Crystal & Space group & Theory & μ_0M_s [T] \\
\hline
BaPu(PO$_{4}$)$_{2}$ & C2/m & r²SCAN+U & 0.25 \\
NpPuBr$_{5}$ & P2$_{1}$/m & r²SCAN+rVV10 & 0.54 \\